Computed values

Within r2SCAN meta-GGA, Sr$_{3}$Hg$_{2}$Sn$_{2}$ (Immm, #71) is found to have a DOS within ~0.4 eV of E$_{F}$ of 0.437 states/eV per atom.

Within HSE06 hybrid DFT, a neutral O interstitial defect in CrRu$_{2}$Zn (P4/mmm, #123) (supercell of 32 atoms) is found to have a DOS within ~0.4 eV of E$_{F}$ of 0.380 states/eV per atom.

Within r2SCAN meta-GGA, Si substituting for Al (12-fold site) in CoAl4 (I4/mmm) (1 in 36) is found to have a DOS within ~0.4 eV of E$_{F}$ of 0.416 states/eV per atom.

Within HSE06 hybrid DFT, a neutral Y-on-Hf antisite defect in YHfGe (P4/nmm, #129) (supercell of 24 atoms) is found to have a DOS within ~0.4 eV of E$_{F}$ of 0.554 states/eV per atom.